DFT results

| compound | system | functional | remark | ¹⁷O quadrupolar coupling constant C_Q [MHz] |
|---|---|---|---|---|
| non-crystalline InGaZnO4 | O atom (bonded to 3 In and 1 Zn; 3.88 Å from the defect) at an O vacancy holding one H (charge +1; as H on metal; the missing O was bonded to 2 In and 2 Zn; nearest metals Zn at 1.9 Å, In at 2.0 Å, In at 2.4 Å, Zn at 2.5 Å and Zn at 3.8 Å) | LAK on r2SCAN geometries | such values missed their lab check; a learned potential made the glass | -1.95 |